Simulation summary

r²SCAN+rVV10 run on a-SiOC (9 at.% C, H-free, Si42C10O64 supercell), reaction Si-O + CH3OH → Si-OCH3 + H-O of one molecule with one Si-O bond, at one 1.66 Å bond picked as typical, with the attacked Si bonded to 3 O and 1 C, and the leaving O to 2 Si at an angle of 129° to the bond (remark: the glass is a bond-switching model) finished: zero-point correction to the energy of the molecule beside the bond before it reacts (relative to the free gas and the empty glass) = 0.05 eV, zero-point correction to the transition-state energy (relative to the free gas and the empty glass) = -0.02 eV, zero-point correction to the reaction energy (from the free gas and the empty glass) = 0.09 eV
r²SCAN+rVV10//rev-vdW-DF2 run on elementary reaction cyclo[CH(SiI)CHCHCHCH]_ads → cyclo[CH(Si)CHCHCHCH]_ads + I_ads over Si/Ti-terminated C54-type TiSi2(131) (axis setting a < b < c) (remark: the same calculation in rev-vdW-DF2 missed its lab check) finished: activation barrier from the adsorbed reactant = 0.40 eV
detailed balance with unit sticking on r²SCAN+rVV10//rev-vdW-DF2 run on AlCl2I adsorbed on Al-terminated Ni2Al3(10-11) (remark: the same calculation in rev-vdW-DF2 missed its lab check on binding energies) finished: log10 of the desorption rate constant in s⁻¹ (200 °C) = -12.1, log10 of the desorption rate constant in s⁻¹ (300 °C) = -7.1, log10 of the desorption rate constant in s⁻¹ (400 °C) = -3.6
r²SCAN ΔSCF on HSE06 geometries run on Si3N4 on the polar faces of GaN, Si atom (bonded to 3 N at 1.75 to 1.83 Å and 1 Si at 2.57 Å; 1.3 Å from the defect's centre; 3.3 Å into the amorphous Si3N4 from the interface at the N face (000-1) of GaN) at an N vacancy (charge +1; 4.0 Å into the amorphous Si3N4 from the interface at the N face (000-1) of GaN) in a stack (remark: atoms' shifts narrowly missed their lab check; one small model of the interface; the frozen core made Si's shifts 12% too large in test molecules) finished: core-level Si 2p binding-energy shift (relative to the mean line inside the amorphous Si3N4 without the defect) = -0.50 eV
r²SCAN+rVV10 on r²SCAN geometries run on HF-modified (3.4 nm⁻²) reconstructed a-InGaZnO4 surface with OH, recoil ejection of Zn from the surface, kick along the outward normal to the Zn atom, which has 3 Zn-O and 1 Zn-F bonds to the surface and lies 1.29 Å below the highest atom, 1.16 nm² cell at 0 K (remark: not checked against measurements; a learned potential made the glass) finished: frozen-atom removal energy (to take neutral Zn far away with every atom frozen) = 9.02 eV
optB88-vdW//rev-vdW-DF2 run on Si3H8 adsorbed on Co/Si-terminated CoSi(100) precovered with 3.2 Me-amd per nm², 1.56 nm² cell, Me-amd: N,N'-dimethylacetamidinate (remark: the same calculation in rev-vdW-DF2 missed its lab check on clean surfaces; it may split as it lands; an adsorbate has partly split; an adsorbed state may be short-lived; the layer has a lower arrangement that the search missed; the clean surface's cell may differ in width) finished: change in adsorption energy from the clean surface (positive if weaker) = 2.28 eV
HSE06-D3(BJ)//r²SCAN+rVV10 run on amorphous Si2N2O with NH2, OH and NH surface densities of 1.7, 3.4 and 3.4 nm⁻², respectively, etch step (*NH)(*O)Si(OH)2 + H2O(g) → (*NH)Si(OH)3 + *OH (H2O breaking the Si-O back bond; once the site has reacted with 1 H2O), at the Si that starts bonded to O at 1.62, O at 1.63, O at 1.66 and N at 1.71 Å, whose 1.66 Å bond breaks, 1.18 nm² cell (remark: not checked against measurements; its edge-sharing tetrahedra may be unusually reactive; one patch of a glass that a learned potential made; one site of one small amorphous model; the surface is metastable, as it has a lower form) finished: reaction energy (from the separated reactants to the product) = 0.26 eV
r²SCAN run on amorphous In-Ga-Zn oxide (In:Ga:Zn = 2:1:2), O atom (bonded to 1 In, 1 Ga and 2 Zn; 3.32 Å from the defect) at interstitial H (charge -1; as a hydroxyl; nearest metals Ga at 2.3 Å, Ga at 2.5 Å, Ga at 2.6 Å, Zn at 2.6 Å and In at 2.6 Å) (remark: such values missed their lab check; a learned potential made the glass; metals trap two of the electrons, and in HSE06 such forms are almost never as stable as charge +1; includes a lasting rearrangement of the glass) finished: quadrupole coupling C_Q of ¹⁷O = 2.34 MHz, field-gradient asymmetry η = 0.81
rev-vdW-DF2 run on α-cristobalite SiO2(101) surface with 4.9 single silanol groups per nm², band of the symmetric C-H stretch of CH3 bonded to Si (3 modes per cell) at the reacting site before the step O-SiMe3* + Si2Cl6 → O-Si(SiCl3)Cl2* + SiMe3Cl (earlier: SiMe3(NMe2) binds at O-H and loses NMe2 as HNMe2; SiCl3 = trichlorosilyl), 1.6 nm² cell (remark: not checked against measurements) finished: infrared intensity (per cell, field normal to the surface) = 2.5 km/mol
r²SCAN run on Ga-Zn-O in the amorphous phase (Ga:Zn at. ratio 2:1), Ga atom (bonded to 5 O; 3.66 Å from the defect) at an O vacancy holding one H (charge -1; as H on metal; the missing O was bonded to 2 Ga and 1 Zn; nearest metals Zn at 1.8 Å, Ga at 1.8 Å, Ga at 2.4 Å, Ga at 3.0 Å and Ga at 3.2 Å) (remark: such values missed their lab check; a learned potential made the glass; it may ionize in a larger cell; metals trap two of the electrons) finished: quadrupole coupling C_Q of ⁷¹Ga = 30.3 MHz, field-gradient asymmetry η = 0.57
HSE06 (partly with r²SCAN force constants) + T-matrix and Boltzmann transport run on wurtzite gallium nitride, Pb replacing Ga (Pb_Ga), charge -1, no free-carrier scattering, 1e20 defects/cm³ (remark: the same calculation in r2SCAN missed its lab check on dopants that give free carriers; the defect's scattering is probably a little low) finished: mean phonon-defect scattering rate from the force-constant change alone (1 THz) = 0.19 ns⁻¹, mean phonon-defect scattering rate from the force-constant change alone (1.5 THz) = 1.1 ns⁻¹, mean phonon-defect scattering rate from the force-constant change alone (2 THz) = 5.2 ns⁻¹, mean phonon-defect scattering rate from the force-constant change alone (3 THz) = 130 ns⁻¹, mean phonon-defect scattering rate from the force-constant change alone (4 THz) = 84 ns⁻¹, mean phonon-defect scattering rate from the force-constant change alone (6 THz) = 55 ns⁻¹
r²SCAN+rVV10 run on vacuum-separated ZrO2 (011) slab containing 12 cation planes and constructed from the non-centrosymmetric orthorhombic structure (space group Pca2_1), polar axis c, bare (remark: not checked against measurements; it may have no barrier to the lower form; only metastable; the k-mesh can miss a band edge) finished: electron affinity (from the bulk band edge, polarization's positive face) = 0.93 eV, electron affinity (from the bulk band edge, polarization's negative face) = 3.25 eV
DD-r²SCAN run on rutile tin dioxide in P42/mnm, C replacing O (C_O), net spin 1 μB at charge +5 and 0 μB at charge +4, in a metastable form at charge +4 (remark: it has rearranged away from the named sites; one charge is never the lowest (negative U); the same atoms are lower as another defect; an unsure charge correction) finished: transition level above valence band (+5/+4) = 1.94 eV, transition level below conduction band (+5/+4) = 2.05 eV
rev-vdW-DF2//r²SCAN+rVV10 run on (10-10) surface of AlN, capped with one F per top-layer Al and one H per top-layer N, after removal of 3.2 N per nm² with 3 F put in place of each, removal of one surface atom as AlF3(g), 0.93 nm² cell (remark: not checked against measurements; a rebuilt layer, which a real surface needn't reach; an upper bound) finished: removal energy (at the easiest site found, with any ligands taken from the surface) = 2.00 eV
r²SCAN + one-dimensional multiphonon theory with HSE06 coupling run on c-silicon, defect pair of an As substitutional and interstitial N (As_Si–N_i), net spin 1 μB at charge +1 and 0 μB at charge 0 (remark: one charge is never the lowest (negative U); one charge would lose its carrier to a band; such values missed their lab check badly, and real capture can be far faster) finished: direct multiphonon capture cross-section at 300 K (hole capture at charge 0) = 2.9e-17 cm²
DD-r²SCAN run on sphalerite (zinc sulfide), Sc replacing Zn (Sc_Zn), in its lowest form at each charge (remark: not checked against measurements) finished: transition level above valence band (+1/0) = 3.25 eV, pressure coefficient of the transition level's height above the valence band (+1/0) = -6 meV/GPa, pressure coefficient of the transition level's depth below the conduction band (+1/0) = 67 meV/GPa; vs expt.: ZnS (phase not stated): defect level below the conduction band = 0.35 eV (for Sc, donor, on Zn site)
rev-vdW-DF2 run on AlH(EtCp) adsorbed on Al/Ru-terminated RuAl(110) (remark: an adsorbate's ring lies on the surface, and has nearly left its metal; some starts fell apart, so it may be short-lived) finished: net Bader charge on the adsorbate = 0.20 e, work function change on adsorption (one adsorbate per 1.01 nm²) = -0.95 eV, highest harmonic wavenumber of the adsorbate = 3075 cm-1
HSE06//r²SCAN+rVV10 run on initially unpassivated, dimerized germanium (100) in the buckled p(2×2) structure, after adsorbing 1.6 iodine atoms per nm², reaction 1/2 I2(g) → I(surface), 1.28 nm² cell (remark: r2SCAN+rVV10 missed its lab check on metals) finished: mean reaction energy (from zero up to this coverage) = -1.48 eV
rev-vdW-DF2 run on β-Si3N4(0001) with 6.0 NH2 and 6.0 NH per nm², band of the antisymmetric N-H stretch of NH2 bonded to Si (one mode per cell) at the reacting site before the step N-H* + N-Hf(NH2)3* → (N)2Hf(NH2)2* + NH3 (earlier: HfCl4 binds at N-H and loses Cl as HCl, then NH3 replaces the grafted group's Cl with NH2, releasing HCl (three times)), 1.5 nm² cell finished: mean length of the stretching bonds = 1.023 Å
RPBE on rescaled rev-vdW-DF2 geometries run on substitutional S at the Co site 2.1 Å below the Al/Co-terminated CoAl(110) surface, S relaxes off the site (remark: the same calculation in rev-vdW-DF2 missed its lab check on pure metals; metastable, as a structure with a displaced host atom lies lower) finished: substitution energy (S taken from gaseous H2S minus H2, Co returned to ferromagnetic solid Co) = 1.99 eV, segregation energy (from the like site 4.1 Å deep, negative if this site is favored) = -1.15 eV
r²SCAN run on a-InGaZnO (In:Ga:Zn = 1:3:6), Ga atom (bonded to 4 O; 2.52 Å from the defect) at an O vacancy (charge +2; the missing O was bonded to 2 Ga and 2 Zn; nearest metals Zn at 2.1 Å, Ga at 2.5 Å, Zn at 2.5 Å, Ga at 3.3 Å and Ga at 3.3 Å) (remark: not checked against measurements; a learned potential made the glass; includes a lasting rearrangement of the glass; without the cell's charged background, about 0.2 eV higher per unit of positive charge; with the core hole its sign may differ) finished: initial-state Ga 1s binding-energy shift (relative to its element's mean in the defect-free film) = 0.54 eV, initial-state Ga 1s binding-energy shift (relative to the same atom without the defect) = 0.52 eV
r²SCAN run on substitutional tin on an tungsten site in a-Ta40W35Si25, mean over sites (remark: not checked against measurements; a learned potential made the glass; only 2 sites gave a value) finished: substitution energy (against bulk Sn and bulk W) = 1.23 eV
r²SCAN run on titanium monosilicide in Pnma, vacancy-assisted Mg migration, on Si's site, paired with a vacancy of Si, axes b < c < a, rich limits set by the pure elements or spontaneous vacancies, ignoring other compounds (remark: this method missed its lab check; an upper bound; diffusion in real samples may be far faster) finished: activation energy of diffusion with equilibrium vacancies (Ti-rich) = 4.11 eV, activation energy of diffusion with equilibrium vacancies (Si-rich) = 5.72 eV
r²SCAN+rVV10//rev-vdW-DF2 run on the reaction cyclo[CCHCHCHCHCH]* → cyclo[CCCHCHCHCH]* + H* on Si/Ti-terminated Ti5Si3(0001) (remark: the same calculation in rev-vdW-DF2 missed its lab check; run without spin, with rev-vdW-DF2's change with spin added; the program warned about an electronic state) finished: activation barrier from the adsorbed reactant = 0.62 eV
r²SCAN+rVV10 run on MoO2Cl2 on MgO(111) after fluorination, bearing 13.1 bridging F per square nanometre, coverage 1.09 per nm², intact (remark: not checked against measurements) finished: adsorption energy (negative if bound) = -0.37 eV
harmonic transition-state theory on optB88-vdW//rev-vdW-DF2 run on the reaction Mo(acac)3* → Mo(CH3C(O)CC(CH3)O)(acac)2* + H* on Mo(110) precovered with 4.6 CH3 per nm², 1.75 nm² cell, acac: acetylacetonate (remark: the same calculation in rev-vdW-DF2 missed its lab check on clean surfaces' barriers; may be too fast, as any rise to the separated fragments isn't counted) finished: log10 of the forward rate constant in s⁻¹ (200 °C) = 7.5, log10 of the forward rate constant in s⁻¹ (300 °C) = 8.5, log10 of the forward rate constant in s⁻¹ (400 °C) = 9.2
RPBE on r²SCAN geometries run on vanadium nitride in P-6m2, interstitial Ga (Ga_i) (remark: not checked against measurements) finished: solution energy (against bulk Ga) = 10.44 eV
r²SCAN run on copper in Fm-3m, periodically ordered alloy containing 1 Se_Cu per 16 Cu lattice sites, neutral Cu15Se cell of symmetry Im-3m, in tension along [110], other stresses relaxed finished: distance between the Cu-Cu neighbours that the load stretches most (at 0% tensile strain) = 2.619 Å, distance between the Cu-Cu neighbours that the load stretches most (at 1% tensile strain) = 2.650 Å, distance between the Cu-Cu neighbours that the load stretches most (at 2.5% tensile strain) = 2.695 Å, distance between the Cu-Cu neighbours that the load stretches most (at 5% tensile strain) = 2.769 Å, distance between the Cu-Cu neighbours that the load stretches most (at 6.2% tensile strain) = 2.806 Å, distance between the Cu-Cu neighbours that the load stretches most (at 7.5% tensile strain) = 2.843 Å
harmonic transition-state theory on r²SCAN+rVV10//rev-vdW-DF2 run on SiHCl3* dissociation into SiHCl2* and Cl* on Si-terminated TaSi2(10-12) with 6.5 preadsorbed I atoms per nm², 1.53 nm² cell (remark: the same calculation in rev-vdW-DF2 missed its lab check on clean surfaces' barriers; the surface itself rearranges; an adsorbed state may be short-lived; the layer rearranges into a higher form than its reference, and a lower one may exist; the search may have missed a lower arrangement of the layer) finished: log10 of the forward rate constant in s⁻¹ (200 °C) = -22.5, log10 of the forward rate constant in s⁻¹ (300 °C) = -16.5, log10 of the forward rate constant in s⁻¹ (400 °C) = -12.3
rev-vdW-DF2 run on clean tantalum (110) surface, ordered monolayer of the thiol C11H24OS (R-SH → RS* + ½ H2, R = 11-hydroxyundecyl), 5.21 molecules per nm², 2 per cell (remark: not checked against measurements) finished: reaction energy per molecule (from the uncoated surface and the gas, negative if favourable) = -3.59 eV, reaction energy per area (from the uncoated surface and the gas, negative if favourable) = -18.7 eV/nm², work function of the uncoated surface = 5.06 eV
HSE run on ordered Hf0.5Zr0.5O2 in Pc, defect pair of C replacing O and Sr replacing Hf (C_O–Sr_Hf), polar orthorhombic phase, Hf and Zr in alternate (001) planes, charge +1, spin 1/2, on the O site with 2 Hf and 2 Zr at a mean 2.19 Å, about C1 symmetry, nucleus: O with 1 C at 1.38 Å, 2 Hf at 2.14 to 2.56 Å and 1 Zr at 2.31 Å, 1.38 Å from the atom with the most spin (remark: this charge is never the stable one) finished: isotropic ¹⁷O hyperfine coupling a = -8.89 MHz, axial ¹⁷O hyperfine coupling b (A∥ = a + 2b) = -15.4 MHz, quadrupole coupling eQVzz/h of ¹⁷O = -6.76 MHz, field-gradient asymmetry η = 0.49, net spin on the atom (in its Voronoi cell) = 0.090 electrons, net s spin on the atom (in its PAW sphere) = 0.001 electrons
r²SCAN+rVV10 run on amorphous Si52N56H16 (a model of Si-rich SiN:H at 13 at.% H concentration), reaction Si-H + HBr → Si-Br + H2 of one molecule with one Si-H bond, at one 1.48 Å bond picked for a low transition state, with the attacked Si bonded to 1 H and 3 N, and the leaving H to 1 Si, in the product (remark: the glass is a bond-switching model) finished: distance from the attacked Si to the molecule's Br = 2.25 Å